DFT results

Within r2SCAN, tetragonal SrMgZn3 [P42/mmc] is found to have an unscreened Drude plasma energy of 6.40 eV, a minimum Drude plasma frequency over polarization directions of 5.33 eV, a ħω of the lowest plasmon of 11.02 eV, a localised surface plasmon Q factor (−ε1/ε2) for 633 nm light of 1.0, a solar-weighted absorptance of an optically thick sample of 23 % and a visible transmittance T_vis at a film thickness of 10 nm of 32 %.

Within r2SCAN, orthorhombic Ir2ZrGe [Cmcm] is found to have an unscreened Drude plasma energy of 3.21 eV, a minimum Drude plasma frequency over polarization directions of 2.49 eV, a ħω of the lowest plasmon of 22.17 eV, a solar-weighted absorptance of an optically thick sample of 46 %, a visible transmittance T_vis at a film thickness of 10 nm of 20 % and a spectral extent of optical hyperbolicity of 0.00 eV.

Ta6PtIn [Pm-3] was studied in r2SCAN, where its unscreened Drude plasma energy equals 3.46 eV, its ħω of the lowest plasmon equals 20.36 eV, its localised surface plasmon Q factor (−ε1/ε2) for 633 nm light equals 0.10, its solar-weighted absorptance of an optically thick sample equals 37 %, its visible transmittance T_vis at a film thickness of 10 nm equals 15 % and its mean imaginary part of the interband dielectric function from 800 to 2500 nm equals 44.

Ba2ScInO6 [Fm-3m] was studied in r2SCAN, where its unscreened Drude plasma energy equals 2.50 eV, its ħω of the lowest plasmon equals 2.05 eV, its transparency window width above the plasmon energy equals 4.14 eV, its localised surface plasmon Q factor (−ε1/ε2) for 633 nm light equals 0.84, its solar-weighted absorptance of an optically thick sample equals 56 % and its visible transmittance T_vis at a film thickness of 10 nm equals 98 %.